amorphous oxide with a metal composition of In:Ga:Zn = 1:1:2, Zn atom (with a share of the trapped electrons; neighbours O at 1.98, 2.00 and 2.12 Å; nearest metal Zn at 2.74 Å; 4.29 Å from the defect) at interstitial H (charge -1; as a hydroxyl; nearest metals Zn at 2.4 Å, Zn at 2.4 Å, Zn at 2.5 Å, Ga at 2.8 Å and In at 3.0 Å) by DFT-r2SCAN (remark: such values missed their lab check; a learned potential made the glass; it may ionize in a larger cell; metals trap two of the electrons, and in HSE06 such forms are almost never as stable as charge +1) → electric quadrupole interaction constant C_Q(⁶⁷Zn) 11.3 MHz, asymmetry parameter of the nuclear quadrupole interaction 0.76
Ga₀.₇₅Sc₀.₂₅N (wurtzite), Y content 2.08% of cation sites, zero external stress, random alloy modelled by one Ga₃₅Sc₁₂YN₄₈ SQS by DFT-r2SCAN (remark: not checked against measurements) → kt² 7.2 %
monoclinic ZrO2 [P21/c], vacancy of O next to interstitial H, charge -1, at a 4-fold site of O, C1 symmetry by PBEsol at r²SCAN's lattice (remark: the structure may be metastable in r2SCAN) → shortest H–Zr bond length at the defect (72-site supercell, single k-point) 2.023 Å
clean W(110) surface, reaction HfCl4 → HfCl3* + Cl* at a full inhibitor layer of p-toluidine (bound by toluidine → C7H8N* + ½ H2; 2.0 per nm²), A = 1.48 nm² per cell by r²SCAN+rVV10 (remark: not checked against measurements; an unconfirmed saddle) → transition-state energy relative to the separated reactants -0.24 eV, reaction barrier from the adsorbed state 1.15 eV, ETS(inhibited) − ETS(uninhibited), each at its best site 2.78 eV